First-principles data

Pb₂Sn₂S₃Te (Pmm2, #25) was studied in BEEF-vdW, where its E_f equals -0.48 eV atom⁻¹.
Within BEEF-vdW, hafnium titanium selenide (HfTiSe₄) (Cm, #8) (remark: doubtful: it includes the strain energy of another functional's geometry) is found to have an E_f of -1.19 eV atom⁻¹.
SnAl₂GeP₄ (Amm2, #38) (Amm2 order with 0% unlike pairs) was studied in OFR2 (remark: doubtful: it includes the strain energy of another functional's geometry), where its E_f equals -0.20 eV atom⁻¹.
the Co-Ru compound Co₃Ru₇ (C2/m, #12) was studied in PET-OMat-S (machine-learned potential), where its E_f equals 0.16 eV atom⁻¹.
Within SCAN+rVV10, Cd₂Mg₂SeTe₃ (P3m1, #156) is found to have an E_f of -0.78 eV atom⁻¹.
Within LDA, Si₅Ge₆C (P3m1, #156) (remark: doubtful: it includes the strain energy of another functional's geometry) is found to have an E_f of 0.23 eV atom⁻¹.
Within TM, Hf₃NbC₂Si₂ (P3m1, #156) (remark: doubtful: it includes the strain energy of another functional's geometry) is found to have an E_f of -0.85 eV atom⁻¹.
Within LDA, the Y-Co-In compound Y₂Co₂In (P4/mbm, #127) (remark: doubtful: it includes the strain energy of another functional's geometry) is found to have an E_f of -0.32 eV atom⁻¹.
TiTa3Si2C6 (P3m1) was studied in PBEsol, where its E_f equals 0.02 eV atom⁻¹.
Within WC, double perovskite Cs₂CuBiCl₆ is found to have an E_f of -1.60 eV atom⁻¹.
Within r2SCAN, the W-Ni compound W₃Ni (Pm3̄n, #223) is found to have an E_f of 0.18 eV atom⁻¹.
Within PBEsol, cadmium scandium hafnium oxide (CdSc₂HfO₆) (P6̄m2, #187) is found to have an E_f of -2.80 eV atom⁻¹.
BiGe6As (R3m) was studied in PBEsol, where its E_f equals 0.24 eV atom⁻¹.
WPt5Pd2 (Fmmm) was studied in r²SCAN-L (remark: doubtful: it includes the strain energy of another functional's geometry), where its E_f equals -0.14 eV atom⁻¹.
CuWSe4 (P2/c) was studied in PBEsol, where its E_f equals -0.12 eV atom⁻¹.
the Ta-Ru-Mg compound Ta₈Ru₃Mg (P4/mmm, #123) was studied in MACE-MPA-0 (machine-learned potential), where its E_f equals -0.13 eV atom⁻¹.
cesium titanium fluoride (Cs₃TiF₆) (I4/mmm, #139) was studied in vdW-DF-cx (remark: doubtful: it includes the strain energy of another functional's geometry), where its E_f equals -3.32 eV atom⁻¹.
the Ni-Cu-Al compound NiCuAl₄ (C2/m, #12) was studied in r²SCAN+rVV10, where its E_f equals -0.20 eV atom⁻¹.
zirconium titanium oxide (Zr₄TiO₅) (C2/m, #12) was studied in mBEEF, where its E_f equals -2.67 eV atom⁻¹.
Within r²SCAN+rVV10, the La-Rh-In-Pb compound La₂RhIn₄Pb₂ (I4/mmm, #139) (remark: doubtful: it includes the strain energy of another functional's geometry) is found to have an E_f of -0.64 eV atom⁻¹.
gold gallium sulfide (AuGaS₂) (I4̄2d, #122) was studied in PET-OMAD-S (machine-learned potential), where its E_f equals -0.37 eV atom⁻¹.
strontium platinum phosphide (SrPt₂P₂) (I4/mmm, #139) was studied in PET-OMat-S (machine-learned potential), where its E_f equals -0.73 eV atom⁻¹.
iridium rhodium telluride (Ir₂RhTe₈) (P1̄, #2) was studied in PBEsol, where its E_f equals -0.31 eV atom⁻¹.
Within r²SCAN+rVV10, Hf₈Co₄As₃P (Cm, #8) (remark: doubtful: it includes the strain energy of another functional's geometry) is found to have an E_f of -0.82 eV atom⁻¹.
uranium cobalt platinum germanide (U₂CoPtGe) (Pmc2₁, #26) was studied in r2SCAN (remark: doubtful: it includes the strain energy of another functional's geometry), where its E_f equals -0.40 eV atom⁻¹.
vanadium chromium indium boride (VCr₂InB₄) (Pmmm, #47) was studied in SevenNet-l3i5 (machine-learned potential), where its E_f equals -0.44 eV atom⁻¹.
lead vanadium oxide (PbVO₃) (P2₁/m, #11) (spins ferromagnetic) was studied in r2SCAN, where its E_f equals -2.15 eV atom⁻¹.
V₄GaC₂As (P6̄m2, #187) was studied in r²SCAN+rVV10 (remark: doubtful: it includes the strain energy of another functional's geometry), where its E_f equals -0.62 eV atom⁻¹.
the Ca-Y compound Ca₃Y (P4/mmm, #123) was studied in HSE06 (remark: doubtful: it includes the strain energy of another functional's geometry), where its E_f equals 0.09 eV atom⁻¹.
Within LDA, the Ni-Ag-In compound Ni₂Ag₆In (Immm, #71) (remark: doubtful: it includes the strain energy of another functional's geometry) is found to have an E_f of 0.14 eV atom⁻¹.
yttrium silver oxide (YAgO₃) (R3̄c, #167) was studied in r²SCAN+rVV10 (remark: doubtful: it includes the strain energy of another functional's geometry), where its E_f equals -1.91 eV atom⁻¹.
Within MACE-MPA-0 (machine-learned potential), the Ir-Fe-Pd compound Ir₃Fe₃Pd (Cmcm, #63) is found to have an E_f of 0.03 eV atom⁻¹.